orthorhombic CsCuAlF₆ [No. 74] / r²SCAN / effective mass of electrons along the crystallographic a axis 7.5 m₀